First-principles data

a-InGaZnO4 at a low density of 5.24 g/cm³, O atom (of a hydroxyl; neighbours Zn at 2.01 Å (which has 4 O), In at 2.26 Å (6 O), In at 2.29 Å (3 O); H at 0.972 Å; 0.97 Å from the defect) at interstitial H (charge -1; as a hydroxyl; nearest metals Zn at 2.4 Å, Ga at 2.6 Å, In at 2.6 Å, In at 2.7 Å and Ga at 2.9 Å) by r²SCAN (remark: not checked against measurements; a learned potential made the glass; metals trap two of the electrons, and in HSE06 such forms are almost never as stable as charge +1; without the cell's charged background, about 0.2 eV higher per unit of positive charge; with the core hole its sign may differ) -> O 1s binding energy shift in the initial-state approximation, relative to the O mean in the pristine film 0.84 eV, O 1s binding energy shift in the initial-state approximation, relative to the same atom without the defect 1.85 eV
amorphous ternary oxide containing indium and zinc in a mole ratio of 1 to 5, O atom (bonded to 4 Zn; 2.54 Å from the defect) at interstitial H (charge -1; as H on metal; nearest metals Zn at 1.6 Å, Zn at 1.9 Å, Zn at 2.4 Å, Zn at 2.4 Å and Zn at 2.9 Å) by r²SCAN (remark: not checked against measurements; a learned potential made the glass; usually not the lowest form at this charge; without the cell's charged background, about 0.2 eV higher per unit of positive charge; with the core hole its sign may differ) -> O 1s binding energy shift in the initial-state approximation, relative to the O mean in the pristine film 0.23 eV, O 1s binding energy shift in the initial-state approximation, relative to the same atom without the defect -0.03 eV
am-Ga2O3, O atom (bonded to 3 Ga; 3.30 Å from the defect) at an O vacancy holding one H (charge -1; as H on metal; the missing O was bonded to 3 Ga; nearest metals Ga at 1.3 Å, Ga at 1.8 Å, Ga at 2.5 Å, Ga at 3.0 Å and Ga at 3.1 Å) by r²SCAN (remark: not checked against measurements; a learned potential made the glass; metals trap two of the electrons, and in HSE06 such forms are almost never as stable as charge +1; without the cell's charged background, about 0.2 eV higher per unit of positive charge; with the core hole its sign may differ) -> O 1s binding energy shift in the initial-state approximation, relative to the O mean in the pristine film -0.39 eV, O 1s binding energy shift in the initial-state approximation, relative to the same atom without the defect -0.45 eV
amorphous InGaZnO_x (In/Ga/Zn molar ratio 3/2/1), O atom (bonded to 1 In and 2 Ga; 2.68 Å from the defect) at an O vacancy (charge 0; the missing O was bonded to 3 In and 1 Ga; nearest metals In at 1.4 Å, Ga at 2.1 Å, In at 2.3 Å, In at 2.6 Å and Zn at 3.3 Å) by r²SCAN (remark: not checked against measurements; a learned potential made the glass; it may ionize in a larger cell; with the core hole its sign may differ) -> O 1s binding energy shift in the initial-state approximation, relative to the O mean in the pristine film -0.31 eV, O 1s binding energy shift in the initial-state approximation, relative to the same atom without the defect 0.29 eV
amorphous InGaZnO_x (In/Ga/Zn molar ratio 5/1/3), O atom (bonded to 4 In; 3.65 Å from the defect) at an O vacancy (charge +2; the missing O was bonded to 2 In and 2 Zn; nearest metals Zn at 2.3 Å, In at 2.6 Å, Zn at 2.8 Å, In at 2.8 Å and Ga at 3.1 Å) by r²SCAN (remark: not checked against measurements; a learned potential made the glass; includes a lasting rearrangement of the glass; without the cell's charged background, about 0.2 eV higher per unit of positive charge; with the core hole its sign may differ) -> O 1s binding energy shift in the initial-state approximation, relative to the O mean in the pristine film 0.33 eV, O 1s binding energy shift in the initial-state approximation, relative to the same atom without the defect 0.36 eV
amorphous InGaZnO_x (In/Ga/Zn molar ratio 4/1/1), O atom (bonded to 3 In; 2.87 Å from the defect) at an O vacancy (charge +2; the missing O was bonded to 3 In and 1 Zn; nearest metals In at 2.3 Å, In at 2.4 Å, In at 2.4 Å, Zn at 2.7 Å and Ga at 3.6 Å) by r²SCAN (remark: not checked against measurements; a learned potential made the glass; includes a lasting rearrangement of the glass; without the cell's charged background, about 0.2 eV higher per unit of positive charge; with the core hole its sign may differ) -> O 1s binding energy shift in the initial-state approximation, relative to the O mean in the pristine film -0.45 eV, O 1s binding energy shift in the initial-state approximation, relative to the same atom without the defect 0.22 eV
amorphous InGaZnO_x (In/Ga/Zn molar ratio 1/1/4), O atom (bonded to 1 Ga and 2 Zn; 3.79 Å from the defect) at interstitial H (charge -1; as a hydroxyl; nearest metals Zn at 2.4 Å, Zn at 2.5 Å, Ga at 2.5 Å, Ga at 2.8 Å and In at 3.2 Å) by r²SCAN (remark: not checked against measurements; a learned potential made the glass; it may ionize in a larger cell; metals trap two of the electrons, and in HSE06 such forms are almost never as stable as charge +1; includes a lasting rearrangement of the glass; without the cell's charged background, about 0.2 eV higher per unit of positive charge; with the core hole its sign may differ) -> O 1s binding energy shift in the initial-state approximation, relative to the O mean in the pristine film -0.87 eV, O 1s binding energy shift in the initial-state approximation, relative to the same atom without the defect -0.57 eV
amorphous InGaZnO_x (In/Ga/Zn molar ratio 3/1/2), O atom (bonded to 2 In, 1 Ga and 1 Zn; to 1 In and 3 Zn without the defect; 3.54 Å from the defect) at interstitial H (charge -1; as a hydroxyl; nearest metals Ga at 2.3 Å, In at 2.7 Å, In at 2.7 Å, Zn at 3.1 Å and In at 3.2 Å) by r²SCAN (remark: not checked against measurements; a learned potential made the glass; metals trap two of the electrons, and in HSE06 such forms are almost never as stable as charge +1; includes a lasting rearrangement of the glass; without the cell's charged background, about 0.2 eV higher per unit of positive charge; with the core hole its sign may differ) -> O 1s binding energy shift in the initial-state approximation, relative to the O mean in the pristine film 0.35 eV, O 1s binding energy shift in the initial-state approximation, relative to the same atom without the defect 0.48 eV